DFT results

- InFeRuTa (F-43m, no. 216): N12 stiffness matrix element C44 108.2 GPa, isotropic Poisson ratio (VRH) 0.290, polycrystalline longitudinal elastic wave velocity vl 5.390 km/s, polycrystalline transverse sound velocity 2.929 km/s, θD from elastic constants 395.9 K
- Pb2ZnBa (I4/mmm, no. 139): MACE-MPA-0 (machine-learned potential) stiffness matrix element C44 14.63 GPa, isotropic Poisson ratio (VRH) 0.313, polycrystalline longitudinal elastic wave velocity vl 2.332 km/s, polycrystalline transverse sound velocity 1.217 km/s, θD from elastic constants 128.8 K
- ordered Cd0.5Hg0.5Se (I-42d, no. 122): PBEsol stiffness matrix element C44 22.05 GPa, isotropic Poisson ratio (VRH) 0.370, polycrystalline longitudinal elastic wave velocity vl 3.233 km/s, polycrystalline transverse sound velocity 1.466 km/s, θD from elastic constants 160.9 K
- Ca2LiPt4Ge3 (P-4m2): MACE-MPA-0 (machine-learned potential) stiffness matrix element C44 26.10 GPa, isotropic Poisson ratio (VRH) 0.401, polycrystalline longitudinal elastic wave velocity vl 3.452 km/s, polycrystalline transverse sound velocity 1.401 km/s, θD from elastic constants 177.8 K
- SnIn4Te4 (Pa-3, no. 205): LDA stiffness matrix element C44 16.35 GPa, isotropic Poisson ratio (VRH) 0.399
- Ni17La2 (R-3m, no. 166): PET-OMat-S (machine-learned potential) stiffness matrix element C44 61.82 GPa, isotropic Poisson ratio (VRH) 0.301, polycrystalline longitudinal elastic wave velocity vl 5.239 km/s, polycrystalline transverse sound velocity 2.797 km/s, θD from elastic constants 396.2 K
- MnAu14Sn (P4/mmm): MACE-MPA-0 (machine-learned potential) stiffness matrix element C44 23.72 GPa, isotropic Poisson ratio (VRH) 0.438, polycrystalline longitudinal elastic wave velocity vl 2.917 km/s, polycrystalline transverse sound velocity 0.972 km/s, θD from elastic constants 124.9 K
- InGeTe3 (R-3, no. 148): PET-MAD-S 1.6+D3(BJ) (machine-learned potential) stiffness matrix element C44 9.43 GPa, isotropic Poisson ratio (VRH) 0.266